DFT results

| formula | space group | case | theory | result |
|---|---|---|---|---|
| Mo2Si6W | C222, No. 21 | uniaxially strained by -0.8% along [010] | DFT (PBEsol) | longest Mo bond length in the first coordination shell 2.665 angstrom; average transverse strain 0.154 % |
| H6LiPbTi | P42/mmc, No. 131 | - | DFT (PBE) | volume 11.5 Å3/atom |
| SrAl2NbO6 | R32 | - | DFT (PBEsol) | E_f -2.75 eV per atom |
| AgCu4As3S4 | Pm | -0.75% biaxial strain in the (001) plane | DFT (PBE) | longest Ag bond length in the first coordination shell 2.762 angstrom; strain perpendicular to the (001) plane 0.744 % |
| tin(IV) selenide | - | two-dimensional crystal, in-plane strain: +2.4%, biaxial | DFT-LDA | lowest Γ-point phonon frequency excluding acoustic modes (imaginary reported as negative) 109.8 cm^-1 |
| Ge2N4Si | P21/m, No. 11 | -1.5% biaxial strain parallel to (001) | DFT (PBEsol) | E(ε) − E(0) 6.704 meV/atom; average of the two in-plane principal stresses (tension taken as positive) -6.033 GPa |
| cubic perovskite yttrium orthoaluminate | Pm-3m, No. 221 | - | GW (G0W0@PBE) | calculated minimum direct band gap 5.324 eV |
| SnTe8WZr2 | Pm, No. 6 | at 4 GPa | rev-vdW-DF2 | volume 27.3 Å3/atom |